Simulation summary

Q: What does r2SCAN+rVV10 give for a P4/mmm BaNb4O6(100)/I4/m Ti5Te4(110) stack?
A: The interfacial work of separation is 1.27 J/m^2, the shortest film–substrate distance is 2.17 Å and the ΔΦ (BaNb4O6 relative to Ti5Te4) is -0.57 eV.

Task: estimate the r2SCAN with HSE06 band edges result for an IrO2 contact on GaAs(110) (remark: this method failed a lab check: a barrier's change between two contacts on one III–V crystal; this method failed a lab check: a barrier's change between two nitrides or other such compounds on Si or Ge).
Answer: n-type Schottky barrier height 0.26 eV and p-type Schottky barrier height 0.97 eV